Calculated properties

Be2GeSe4 (I-4) was studied in DFT-HSE06, where its computed E_g equals 1.8 eV.

Ba4LaSbTe4 (I4/mmm) was studied in r2SCAN+rVV10, where its computed E_g equals 0.6 eV.

Within DD-r2SCANH, CaLi2O4Si (I-42m) is found to have a computed E_g of 9.3 eV.

Within DFT-HSE06, HfIN (P21/m) is found to have a computed E_g of 3.0 eV.